At the HSE06-D3(BJ) on r²SCAN+rVV10 geometries level, H-MoTe2 (one layer) on a polar CuBiP2S6 monolayer substrate (√3×√3 on 1×1 cells, rotated by 30°, the polar layer strained to fit, the polar layer's dipole towards H-MoTe2, which lies on its side with the Cu) (remark: not checked against measurements) shows an electrostatic potential step (vacuum above minus below) of 0.342 V.
According to optB86b-vdW, monolayer H-MoTe2 on a polar monolayer of α-In2Se3 (2×2 on √3×√3 cells, rotated by 30°, the polar layer strained to fit, the polar layer's dipole away from H-MoTe2, which lies on its sixfold side) (remark: not checked against measurements; rough, as the gap is nearly or fully closed) has an electrostatic potential step (vacuum above minus below) of -0.645 V.
At the rev-vdW-DF2 level, a heterostructure of monolayer HfS2 on polar monolayer CuInP2Se6 ((√3×√3)R30° on (1×1), polar layer strained to fit, with HfS2 on its Cu-free face and its dipole pointing away from that face) (remark: not checked against measurements) shows an electrostatic potential step (vacuum above minus below) of -0.434 V.